Computed values

formula	space group	case	measured	theory	average electron effective mass [m_0]
ordered Ge0.5Sn0.5BrI	R3m	-1.2% uniaxial strain parallel to [1-100]	-	PBE	0.36
alpha-quartz silicon dioxide	-	+1.5% (11-20) biaxial strain	SiO2 (amorphous): electron mass 0.5 m_e (film, tunnelling effective mass, thermally grown thin oxide, Fowler-Nordheim tunnelling)	PBE+D3(BJ)	0.50
ordered MgGe0.5Si0.5N2	Pc	+3.6% uniaxial strain parallel to [100]	-	PBE	0.29
SnSiO3	Amm2	-	-	PBEsol	0.46
ordered Hf0.75Zr0.25O2	I-42m	-1% (001) biaxial strain	-	PBE	0.92
ordered W0.75Mo0.25S0.25Se1.75	P3m1	+2% (0001) biaxial strain	-	r2SCAN+rVV10	0.45
PbZn5S6	P3m1	-	-	PBE	0.80
Sr4Cl5F3	P-43m	-	-	PBEsol	0.44